Calculated properties

formula & symmetry & method & result \\
\hline
monoclinic C$_{20}$H$_{12}$I$_{2}$N$_{4}$O$_{4}$ & No. 9 & rVV10 & avg. 1NN shell distance (I site) 2.105 Å \\
monoclinic ScSbSe$_{3}$ & No. 11 & DFT-LDA & effective mass of electrons 0.72 m₀ \\